Computed values

compound & space group & method & remark & result \\
\hline
In2Ca3As4 & C2/m, No. 12 & PET-OMat-S (machine-learned potential) & - & shear modulus (Hill average) 21.08 GPa; Young's modulus (Hill average) 52.45 GPa; highest zone-centre vibration of the computed cell 215.4 cm⁻¹; Poisson's ratio (Hill average) 0.244; longitudinal speed of sound in a polycrystal 3.862 km/s; transverse speed of sound in a polycrystal 2.246 km/s \\
Rb2H2Te & C2/c, No. 15 & PBEsol & - & shear modulus (Hill average) 4.28 GPa; Young's modulus (Hill average) 11.55 GPa; Poisson's ratio (Hill average) 0.350; longitudinal speed of sound in a polycrystal 2.351 km/s; transverse speed of sound in a polycrystal 1.130 km/s \\
InCuPdHf & F-43m, No. 216 & PET-OMAD-S (machine-learned potential) & - & shear modulus (Hill average) 42.29 GPa; Young's modulus (Hill average) 115.1 GPa; elastic constant C11 163.9 GPa; elastic constant C12 125.2 GPa; elastic constant C44 70.85 GPa; Poisson's ratio (Hill average) 0.361 \\
BiNa2Cs & P-3m1, No. 164 & PBEsol & - & shear modulus (Hill average) 7.41 GPa; Young's modulus (Hill average) 18.31 GPa; elastic constant C11 27.74 GPa; elastic constant C12 9.70 GPa; elastic constant C13 5.74 GPa; elastic constant C33 13.72 GPa \\
Ag2PtBa4 & C2/m, No. 12 & MACE-MPA-0 (machine-learned potential) & - & shear modulus (Hill average) 9.87 GPa; Young's modulus (Hill average) 25.05 GPa; Poisson's ratio (Hill average) 0.269; longitudinal speed of sound in a polycrystal 2.366 km/s; transverse speed of sound in a polycrystal 1.331 km/s; elastic Debye temperature 128.0 K \\
Al7NiTi4 & Immm, No. 71 & EAM (force field) & - & shear modulus (Hill average) 29.28 GPa; Young's modulus (Hill average) 76.83 GPa; Poisson's ratio (Hill average) 0.312; longitudinal speed of sound in a polycrystal 5.402 km/s; transverse speed of sound in a polycrystal 2.825 km/s; elastic Debye temperature 369.2 K \\
Co12Mn2MoV & Imm2, No. 44 & MACE-MPA-0 (machine-learned potential) & - & shear modulus (Hill average) 93.72 GPa; Young's modulus (Hill average) 238.2 GPa; highest zone-centre vibration of the computed cell 253.2 cm⁻¹; energy of mixing from VMnCo6 and MoMnCo6 in the P-6m2 structure 4.128 meV/atom; Poisson's ratio (Hill average) 0.271; longitudinal speed of sound in a polycrystal 5.798 km/s \\
AuPb2I7 & P-1, No. 2 & PET-OMAD-S (machine-learned potential) & - & shear modulus (Hill average) 6.84 GPa; Young's modulus (Hill average) 17.29 GPa; Poisson's ratio (Hill average) 0.264; longitudinal speed of sound in a polycrystal 1.804 km/s; transverse speed of sound in a polycrystal 1.022 km/s; elastic Debye temperature 100.6 K \\
Ga2PdBa2 & C2/m, No. 12 & PET-MAD-S 1.6 (machine-learned potential) & - & shear modulus (Hill average) 12.14 GPa; Young's modulus (Hill average) 32.54 GPa; Poisson's ratio (Hill average) 0.340; longitudinal speed of sound in a polycrystal 2.917 km/s; transverse speed of sound in a polycrystal 1.436 km/s; elastic Debye temperature 155.6 K \\
orthorhombic InS & Pnnm, No. 58 & PBEsol & - & shear modulus (Hill average) 20.93 GPa; Young's modulus (Hill average) 51.95 GPa; Poisson's ratio (Hill average) 0.241; longitudinal speed of sound in a polycrystal 3.406 km/s; transverse speed of sound in a polycrystal 1.989 km/s; elastic Debye temperature 230.8 K \\
Ni4Pt3PdCo & Fmm2, No. 42 & PET-OMat-S (machine-learned potential) & - & shear modulus (Hill average) 75.10 GPa; Young's modulus (Hill average) 199.4 GPa; highest zone-centre vibration of the computed cell 222.9 cm⁻¹; energy of mixing from CoPt4Ni4 and CoPd4Ni4 in the I4/mmm structure -3.869 meV/atom; Poisson's ratio (Hill average) 0.328; longitudinal speed of sound in a polycrystal 4.599 km/s \\
V4Mo5 & C2/m & SevenNet-l3i5 (machine-learned potential) & - & shear modulus (Hill average) 45.71 GPa; Young's modulus (Hill average) 128.9 GPa; Poisson's ratio (Hill average) 0.410; longitudinal speed of sound in a polycrystal 5.914 km/s; transverse speed of sound in a polycrystal 2.308 km/s; elastic Debye temperature 318.0 K \\
MoAl2Sr3O9 & P-3m1, No. 164 & PET-OMat-S+D3(BJ) (machine-learned potential) & - & shear modulus (Hill average) 100.2 GPa; Young's modulus (Hill average) 249.1 GPa; elastic constant C11 314.0 GPa; elastic constant C12 96.19 GPa; elastic constant C13 75.01 GPa; elastic constant C33 332.5 GPa \\
Ni2Co7Ir & C2/m, No. 12 & MACE-MPA-0 (machine-learned potential) & - & shear modulus (Hill average) 113.3 GPa; Young's modulus (Hill average) 289.4 GPa; Poisson's ratio (Hill average) 0.278; longitudinal speed of sound in a polycrystal 5.923 km/s; transverse speed of sound in a polycrystal 3.287 km/s; elastic Debye temperature 483.8 K \\
Zn3BeSe4 & P-43m, No. 215 & HSE06 & - & shear modulus (Hill average) 34.08 GPa; Young's modulus (Hill average) 87.30 GPa; elastic constant C11 96.54 GPa; elastic constant C12 51.28 GPa; elastic constant C44 44.85 GPa; Poisson's ratio (Hill average) 0.281 \\
ordered Mg0.6Cd0.2Hg0.2Se0.2Te0.8 & Cm, No. 8 & MACE-MPA-0+D3(BJ) (machine-learned potential) & - & shear modulus (Hill average) 12.48 GPa; Young's modulus (Hill average) 33.89 GPa; highest zone-centre vibration of the computed cell 282.4 cm⁻¹; energy of mixing from Cd4HgSeTe4 and Mg4HgSeTe4 in the Imm2 structure -0.310 meV/atom; Poisson's ratio (Hill average) 0.357; longitudinal speed of sound in a polycrystal 3.369 km/s \\
K4FeOsRu2O12 & R3m & PET-OMat-S (machine-learned potential) & - & shear modulus (Hill average) 79.65 GPa; Young's modulus (Hill average) 200.4 GPa; highest zone-centre vibration of the computed cell 763.2 cm⁻¹; energy of mixing from K2FeRuO6 and K2OsRuO6 in the R-3m structure -72.42 meV/atom; Poisson's ratio (Hill average) 0.258; longitudinal speed of sound in a polycrystal 6.714 km/s \\
BiCu4Sr4Sb3 & Imm2, No. 44 & r2SCAN & - & shear modulus (Hill average) 36.04 GPa; Young's modulus (Hill average) 87.71 GPa; energy of mixing from SrCuBi and SrCuSb in the P63/mmc structure 1.505 meV/atom; Poisson's ratio (Hill average) 0.217; longitudinal speed of sound in a polycrystal 4.023 km/s; transverse speed of sound in a polycrystal 2.419 km/s \\
ordered Cd0.6Zn0.4Te & Cm, No. 8 & Stillinger-Weber (force field) & - & shear modulus (Hill average) 20.34 GPa; Young's modulus (Hill average) 53.33 GPa; highest zone-centre vibration of the computed cell 265.4 cm⁻¹; Poisson's ratio (Hill average) 0.311; longitudinal speed of sound in a polycrystal 3.574 km/s; transverse speed of sound in a polycrystal 1.871 km/s \\
GaMoTa2 & P4/mmm, No. 123 & PET-MAD-S 1.6 (machine-learned potential) & - & shear modulus (Hill average) 64.93 GPa; Young's modulus (Hill average) 172.3 GPa; elastic constant C11 226.5 GPa; elastic constant C12 125.5 GPa; elastic constant C13 126.8 GPa; elastic constant C33 291.9 GPa \\
Pd3Mg2Sb & P-3m1, No. 164 & PET-OMat-S (machine-learned potential) & - & shear modulus (Hill average) 29.01 GPa; Young's modulus (Hill average) 79.41 GPa; elastic constant C11 158.0 GPa; elastic constant C12 76.94 GPa; elastic constant C13 66.77 GPa; elastic constant C33 171.7 GPa \\
Bi2CuK4Cs & R-3m, No. 166 & PET-OMat-S (machine-learned potential) & - & shear modulus (Hill average) 4.66 GPa; Young's modulus (Hill average) 12.39 GPa; elastic constant C11 26.42 GPa; elastic constant C12 10.33 GPa; elastic constant C13 5.74 GPa; elastic constant C33 16.93 GPa \\
In3GaS4 & Cm & MACE-MPA-0+D3(BJ) (machine-learned potential) & - & shear modulus (Hill average) 21.27 GPa; Young's modulus (Hill average) 52.52 GPa; highest zone-centre vibration of the computed cell 319.5 cm⁻¹; energy of mixing from GaS and InS in the R-3m structure 20.46 meV/atom; Poisson's ratio (Hill average) 0.235 \\
NiPt6Mn2 & Fmmm, No. 69 & MACE-MPA-0 (machine-learned potential) & not the ground state & shear modulus (Hill average) 75.62 GPa; Young's modulus (Hill average) 203.1 GPa; Poisson's ratio (Hill average) 0.343; longitudinal speed of sound in a polycrystal 4.355 km/s; transverse speed of sound in a polycrystal 2.130 km/s; elastic Debye temperature 290.0 K \\